Calculated properties

compound	case	theory	remark	result
amorphous InGaZnO4 (cooled at 270 K/ps)	Ga atom (bonded to 4 O at 1.83 to 1.90 Å), defect-free, quenched sample 5	LAK on r2SCAN geometries	such values missed their lab check; a learned potential made the glass	quadrupole coupling C_Q of ⁷¹Ga 21.4 MHz
amorphous indium gallium zinc oxide with an atomic ratio of In:Ga:Zn = 2:1:1	Ga atom (bonded to 4 O; 3.80 Å from the defect) at interstitial H (charge +1; as a hydroxyl; nearest metals Ga at 2.5 Å, Zn at 2.6 Å, In at 2.7 Å, Zn at 2.8 Å and In at 3.0 Å)	LAK on r2SCAN geometries	such values missed their lab check; a learned potential made the glass; includes a lasting rearrangement of the glass	quadrupole coupling C_Q of ⁷¹Ga 11.6 MHz
am-Ga2O3	Ga atom (bonded to 5 O; 3.86 Å from the defect) at interstitial H (charge +1; as a hydroxyl; nearest metals Ga at 2.3 Å, Ga at 2.4 Å, Ga at 2.4 Å, Ga at 2.8 Å and Ga at 3.0 Å)	LAK on r2SCAN geometries	such values missed their lab check; a learned potential made the glass	quadrupole coupling C_Q of ⁷¹Ga -19.7 MHz
amorphous In-Ga-Zn oxide (In:Ga:Zn = 1:3:6)	Ga atom (bonded to 4 O at 1.82 to 1.86 Å), defect-free, quenched sample 2	r2SCAN with semicore states	such values missed their lab check; a learned potential made the glass	quadrupole coupling C_Q of ⁷¹Ga 12.7 MHz
a-GaZnO (Ga:Zn = 5:1)	Ga atom (bonded to 4 O; 2.62 Å from the defect) at interstitial H (charge -1; as a hydroxyl; nearest metals Ga at 2.4 Å, Ga at 2.6 Å, Ga at 2.6 Å, Ga at 2.8 Å and Zn at 2.8 Å)	LAK on r2SCAN geometries	such values missed their lab check; a learned potential made the glass; it may ionize in a larger cell; metals trap two of the electrons, and in HSE06 such forms are almost never as stable as charge +1; includes a lasting rearrangement of the glass	quadrupole coupling C_Q of ⁷¹Ga 17.4 MHz
amorphous In-Ga oxide (In:Ga = 1:5)	Ga atom (bonded to 4 O; 3.07 Å from the defect) at interstitial H (charge -1; as a hydroxyl; nearest metals Ga at 2.6 Å, Ga at 2.6 Å, In at 2.8 Å, Ga at 3.1 Å and Ga at 3.1 Å)	DFT-r2SCAN	such values missed their lab check; a learned potential made the glass; metals trap two of the electrons, and in HSE06 such forms are almost never as stable as charge +1	quadrupole coupling C_Q of ⁷¹Ga -5.8 MHz; field-gradient asymmetry η 0.40
amorphous indium gallium zinc oxide with an atomic ratio of In:Ga:Zn = 1:3:2	Ga atom (bonded to 4 O at 1.82 to 1.94 Å), quenched, defect-free, sample ID 1	HSE06 on r2SCAN geometries	such values missed their lab check; a learned potential made the glass	quadrupole coupling C_Q of ⁷¹Ga -21.0 MHz
amorphous indium gallium zinc oxide with an atomic ratio of In:Ga:Zn = 2:1:3	Ga atom (bonded to 4 O; to 5 O without the defect; 2.29 Å from the defect) at an O vacancy holding one H (charge +1; as H on metal; the missing O was bonded to 2 In, 1 Ga and 1 Zn; nearest metals In at 2.1 Å, In at 2.3 Å, Ga at 2.3 Å, Zn at 3.0 Å and Zn at 3.4 Å)	DFT-r2SCAN	such values missed their lab check; a learned potential made the glass	quadrupole coupling C_Q of ⁷¹Ga 24.5 MHz; field-gradient asymmetry η 0.32
amorphous indium gallium zinc oxide with an atomic ratio of In:Ga:Zn = 1:2:1	Ga atom (bonded to 5 O at 1.86 to 2.14 Å), quenched, defect-free, sample ID 2	r2SCAN with semicore states	such values missed their lab check; a learned potential made the glass	quadrupole coupling C_Q of ⁷¹Ga 13.0 MHz
amorphous indium gallium zinc oxide with an atomic ratio of In:Ga:Zn = 1:4:1	Ga atom (bonded to 4 O; 3.74 Å from the defect) at interstitial H (charge +1; as a hydroxyl; nearest metals In at 2.5 Å, In at 2.7 Å, Ga at 3.0 Å, In at 3.2 Å and In at 3.3 Å)	HSE06 on r2SCAN geometries	such values missed their lab check; a learned potential made the glass	quadrupole coupling C_Q of ⁷¹Ga 25.3 MHz
amorphous indium gallium zinc oxide with an atomic ratio of In:Ga:Zn = 2:2:1	Ga atom (bonded to 5 O; 3.25 Å from the defect) at interstitial H (charge -1; as H on metal; nearest metals Ga at 1.6 Å, In at 1.9 Å, Ga at 2.7 Å, Zn at 3.1 Å and Ga at 3.2 Å)	LAK on r2SCAN geometries	such values missed their lab check; a learned potential made the glass; usually not the lowest form at this charge	quadrupole coupling C_Q of ⁷¹Ga -10.4 MHz